Simulation summary

According to r²SCAN+rVV10, the (001) surface of LuNbO4 [P2/c] (7.8 Å film) (remark: doubtful: it includes the strain energy of another functional's geometry) has a surface formation energy of 1.26 J/m². At the r²SCAN+rVV10 level, WMoN2 [P63/mmc] shows a DOS near EF (about ±0.4 eV) of 0.338 states/eV per atom. According to PBE, a (010)-oriented surface of Ga8HfNa [C2/m] (9.0-Å-thick slab) (remark: doubtful: it includes the strain energy of another functional's geometry) has a surface formation energy of 0.47 J/m². According to PBE, a (11-20)-oriented surface of AlB2-type VB2 [P6/mmm] (7.5-Å-thick slab) has a DOS near EF (about ±0.2 eV) of 0.355 states/eV per atom. At the r²SCAN level, a sheet of H2NiO2 [P-3m1] (2 layers) shows a direction-averaged hole mass mh (harmonic mean) of 1.126 m_e and a largest on-site spin moment of 1.686 μB. According to vdW-DF-C09, a (11-20)-oriented surface of CrAuO2 [R-3m] (7.6-Å-thick slab) has a net magnetic moment μ of 0.75 Bohr magnetons per atom. At the GFN1-xTB (tight binding) level, Ta substituting for Zr in ZrMoS4 [R3m] (1 in 4) shows a DOS near EF (about ±0.4 eV) of 0.260 states/eV per atom. According to HSE03, GeSiN2O [P2_1] has a calculated direct gap Eg,dir of 5.075 eV. At the PBE level, NiB [Cmcm] shows a DOS near EF (about ±0.4 eV) of 0.309 states/eV per atom. At the LDA level, In3Ga4P2As5 [R3m] (remark: doubtful: it includes the strain energy of another functional's geometry) shows an E_form of -0.24 eV per atom. At the r²SCAN level, a (110)-oriented surface of tiemannite (HgSe) (4.3-Å-thick slab) shows a surface formation energy of 0.15 J/m². At the PET-OMat-S (machine-learned potential) level, Ga substituting for B (next to 1 N) in B2NP [R3m] (1 in 26) shows a ΔE_sub of 4.28 eV. According to LDA, a film, in (10-10) orientation, of AlAs (approximately 14 Å thick) has a VBM depth below vacuum of 5.50 eV. According to PBE+D3, the (001) surface of MgTe [Fm-3m] (11.9 Å film) has a VBM depth below vacuum of 5.03 eV. At the PBEsol level, a substitutional tin impurity at the aluminum site (SnAl) in CuAl [R-3m] (1 out of 16) shows a ΔE_sub of 0.89 eV. According to PBE, a (110)-oriented surface of ordered Al0.5Ga0.5As [P4/mmm] (13.4-Å-thick slab) has a DOS near EF (about ±0.2 eV) of 0.595 states/eV per atom. According to PBE+D3(BJ), a neutral sulfur vacancy (VS) (site 1 of 4) in Mo3NbS8 [P-6m2] (36-atom host supercell) has a mean radial displacement of the defect's first coordination shell (positive outward) of 0.010 Å and a displacement d_max of the most displaced host atom of 0.072 Å. According to r²SCAN, a neutral molybdenum antisite on the niobium site (MoNb) in Al12MoNb2Ta [Pmmm] (32-atom host supercell) has a mean radial displacement of the defect's first coordination shell (positive outward) of -0.010 Å and a displacement d_max of the most displaced host atom of 0.025 Å. At the SevenNet-0 (machine-learned potential) level, a (100)-oriented surface of Ag2Pd [C2/m] (6.9-Å-thick slab) shows a surface formation energy of 0.99 J/m². In experiments on Sb2Se3 (Pnma), the electron affinity is 4.15 eV. At the rev-vdW-DF2 level, a two-dimensional (2D) nanosheet of rhombohedral Sb2Se3 [R-3m] (1L) shows an electron affinity of 5.02 eV. According to HSE06, a substitutional zinc impurity at the aluminum site (ZnAl) in Al2InScO6 [P-3m1] (1 out of 6) has a calculated largest spacing between adjacent energy levels near the Fermi level of 3.919 eV, a calculated energy gap between occupied and unoccupied states of 0.462 eV, a total spin magnetic moment of the cell of 1 μB and a largest on-site spin moment of 0.271 μB. At the LDA level, Si4Ge3Sn [P3m1] shows a calculated energy gap between occupied and unoccupied states of 0.000 eV. According to WC, a (110)-oriented surface of ZnMn [Pm-3m] (6.2-Å-thick slab) has a net magnetic moment μ of 1.66 Bohr magnetons per atom. According to LDA, TiSnS2Se2 [P2/m] has an incompressibility of 45 GPa. At the LDA level, a (11-20)-oriented surface of Al3P2As [P3m1] (7.8-Å-thick slab) shows a VBM depth below vacuum of 5.78 eV. According to MACE-MPA-0 (machine-learned potential), a neutral germanium vacancy (VGe) in ordered Sn0.5Ge0.5O2 [Pmn2_1] (24-atom cell, μi = μi(pure element)) has an E_form of 10.39 eV. According to rev-vdW-DF2, a sheet of PbSe [Cmcm] (3 layers) has a cleavage energy of 0.44 J/m². At the r²SCAN level, a (11-20)-oriented surface of Sm-type Li (6.1-Å-thick slab) (remark: doubtful: it includes the strain energy of another functional's geometry) shows a surface formation energy of 0.48 J/m². According to r²SCAN+D3(BJ), a substitutional oxygen impurity at the nitrogen site (ON) in Ge3N4 [I-43d] (1 out of 16) has a calculated largest spacing between adjacent energy levels near the Fermi level of 1.810 eV and a calculated energy gap between occupied and unoccupied states of 0.000 eV. According to LDA, a two-dimensional (2D) nanosheet of NbSSe [Pm] (1L) has a DOS near EF (about ±0.2 eV) of 0.778 states/eV per atom. According to PET-OMAD-S+D3(BJ) (machine-learned potential), Si2SeS3 [Cm] has a Γ-point frequency of the computational cell's topmost phonon branch of 594.5 cm^-1 and an enthalpy of mixing ΔH_mix from the Ibam end members SiSe2 and SiS2 of 4.569 meV/atom. At the r²SCAN+D3(BJ) level, a (100)-oriented surface of PdHf2 [I4/mmm] (8.2-Å-thick slab) (remark: doubtful: it includes the strain energy of another functional's geometry) shows a surface formation energy of 2.54 J/m².